DFT results

ordered W0.5Mo0.5 (100) surface (space group No. 65), 9.4 Å film / DFT (PBEsol) / density of states within about 0.2 eV of the Fermi level: 0.991 states/eV per atom
ordered Hf0.5Zr0.5O2 (001) surface (space group No. 4), 15.6 Å film / WC (remark: doubtful: it includes the strain energy of another functional's geometry) / surface energy: 2.36 J/m²
cubic Mo4GaSe8 (001) surface, 5.1 Å film / DFT (PBEsol) / magnetic moment: 0.06 μB per atom
RhRu2 (10-10) surface (space group No. 164), 11.7 Å film / DFT (PBE) / density of states within about 0.2 eV of the Fermi level: 1.310 states/eV per atom
GeSb2STe3 (space group No. 160), 2D sheet, 1 layer / r²SCAN+rVV10 / calculated smallest direct gap: 0.463 eV
KMgAs (11-20) surface (space group No. 186), 8.9 Å film / revTPSS / calculated smallest direct gap: 0.860 eV
Ta2NbN3 (space group Pmc21), neutral Nb vacancy, 24-atom cell, from the pure elements / optB88-vdW (remark: doubtful: it includes the strain energy of another functional's geometry) / formation energy: 4.23 eV
Na2CuF4 (010) surface (space group No. 14), 9.2 Å film / DFT (PBEsol) / mean distance to the nearest neighbour: 1.997 Å / distance between the film's outermost nuclei: 8.072 Å / shortest distance between two atoms: 1.898 Å
WMo3STe7 (space group Pm), Cl substituting for S, 1 in 4 / PBE+D3(BJ) / lattice constant a: 6.288 Å / lattice constant b: 3.413 Å / lattice constant c: 13.46 Å / mean distance from the doped site to its 3 nearest neighbours: 2.490 Å / change in volume per atom: 0.634 %
elemental silver (Ag), (110) surface plane, 5.7 Å film / SCC-DFTB (tight binding) / density of states within about 0.2 eV of the Fermi level: 0.271 states/eV per atom
ordered Ge0.5Si0.5O2 (001) surface (space group No. 5), 12.7 Å film / DFT (PBEsol) / calculated smallest direct gap: 3.048 eV
In3P2Sb (space group I-4m2), (100) surface, 8.6 Å film / DFT-LDA / calculated smallest direct gap: 0.598 eV
InGaAl2N4 (space group Cm) / SevenNet-0 (machine-learned potential) / volume: 12.2 Å³ per atom
ordered Si0.5Sn0.5 (100) surface (space group No. 51), 8.3 Å film, hydrogen-capped / DFT-LDA / ionization energy: 4.64 eV
LuAu2In (space group Fm-3m) / DFT-LDA / density of states within about 0.4 eV of the Fermi level: 0.380 states/eV per atom
ordered RuGe0.5Si0.5 (001) surface (space group No. 4), 14.3 Å film / DFT (PBEsol) / mean distance to the nearest neighbour: 2.402 Å / distance between the film's outermost nuclei: 13.40 Å / shortest distance between two atoms: 2.322 Å
In4NP2As (space group No. 160), neutral point defect V_In (next to 1 N), 32-atom cell / DFT (PBEsol) / largest spin moment on one atom: 0.300 μB
MgScAg2 (space group No. 123) / DFT (PBE) / energy of mixing from ScAg and MgAg in the Pm-3m structure: 46.19 meV/atom
hafnium silicon selenide (HfSiSe) (space group No. 129), (100) surface plane, 5.4 Å film / revTPSS / work function: 4.47 eV
RuNi2AgAl4 (space group No. 123), point defect Cu_Ag, 1 in 4 / DFT-LDA / substitution energy: -0.63 eV
SrLa2P2Cl2 (space group No. 9), neutral point defect V_La (site 2 of 2), 28-atom cell / DFT (PBEsol) (remark: doubtful) / net spin moment of the cell: 0.436 μB / largest spin moment on one atom: 0.040 μB
BAlN2 (11-20) surface (space group No. 156), 4.3 Å film / PBE+D3(BJ) (remark: doubtful: it includes the strain energy of another functional's geometry) / surface energy: 1.87 J/m²
ZrPtSe4 (space group No. 164), point defect Sb_Pt, 1 in 4 / PBE+D3(BJ) (remark: doubtful) / density of states within about 0.4 eV of the Fermi level: 0.226 states/eV per atom
Ti2InN3 (space group No. 164) / DFT (PBE) / density of states within about 0.2 eV of the Fermi level: 0.302 states/eV per atom
CaPd2P2 (space group No. 139), neutral point defect V_P, 25-atom cell / DFT (PBEsol) / density of states within about 0.4 eV of the Fermi level: 0.413 states/eV per atom
Mn2Fe3 (space group No. 12) / DFT (PBEsol) / lattice constant a: 8.737 Å / lattice constant b: 2.774 Å / lattice constant c: 6.204 Å / density: 8.600 g/cm³ / mean distance to the nearest neighbour: 2.390 Å / β of the conventional cell: 134.6 °
ordered In0.5Ga0.5N (11-20) surface (space group No. 156), 6.7 Å film / PBE+D4 / ionization energy: 5.51 eV
MoSTe (space group No. 8), 2D sheet, 2 layers / PBE+D3(BJ) / mean distance to the nearest neighbour: 2.502 Å / height between the outermost atoms: 10.50 Å / mean spacing of the layers: 6.680 Å
Al2PSb (space group P3m1), (11-20) surface, 8.2 Å film / HSE06@PBE / ionization energy: 5.41 eV
elemental bismuth (Bi), (0001) surface slab, about 8 Å thick, with In for the outermost Bi / HSE06 hybrid DFT / calculated band gap: 0.00 eV
WMoTe4 (space group C2/m), sheet, 1 layer / DFT (PBE) / ionization energy: 4.77 eV
W2MoN3 (space group No. 8) / r2SCAN meta-GGA / density of states within about 0.4 eV of the Fermi level: 0.511 states/eV per atom